Computed values

## NiSb2Se6 (C2/m)
DFT-HSE06 results
mean density of states in a window of roughly ±0.2 eV centred on E_F: 0.336 states/eV per atom

## Ti2Co3Ge (P63/mmc)
BEEF-vdW results
remark: doubtful: it includes the strain energy of another functional's geometry
E_f: -0.40 eV/atom

## HfCoNi4 (F-43m)
PET-OMat-S (machine-learned potential) results
bulk modulus B_0: 184 GPa

## Zn7CuO8 (P4/mmm), (110) in-plane biaxial strain of -1%
DFT-r2SCAN results
cell parameter a: 4.274 Å
c-axis lattice parameter: 8.381 Å
crystal density: 7.043 g/cm3
average nearest-neighbour interatomic distance: 2.088 Å
smallest first-neighbour distance of copper: 2.070 Å
longest Cu–neighbour distance in the first coordination sphere: 2.137 Å

## RbO4Cl (P42/nmc)
r²SCAN+D4 results
remark: doubtful: it includes the strain energy of another functional's geometry
E_f: -0.77 eV/atom
experimental value: RbO4Cl (Pnma): formation enthalpy = -434.4 kJ/mol (298.15 K)

## CuGaTe2 (Pm), (001) in-plane biaxial strain of -1.6%
HSE06+D3(BJ) results
remark: doubtful
calculated band gap E_g: 0.36 eV
experimental value: unstrained CuGaTe2 (chalcopyrite, I-42d): band gap = 1.2 eV (300 K)

## Ga4Al3As7 (R3), at 6 GPa
DFT-HSE06 results
volume: 21.3 A^3/atom

## Ba2Ti2SnO8 (C2/m)
SevenNet-0 (machine-learned potential) results
E_f: -2.75 eV/atom